First-principles data

When monoclinic Pb$_2$OSe in P2$_1$/m is calculated with r²SCAN+rVV10, the enthalpy of formation is -0.88 eV per atom.